Calculated properties

amorphous-phase NbN, spin-restricted, neighbours counted up to 0.45 Å beyond the summed covalent radii by r²SCAN (remark: a learned potential made the glass) => mean number of Nb neighbors around N 5.11, mean number of N neighbors around Nb 5.11, mean Nb-Nb coordination number 9.96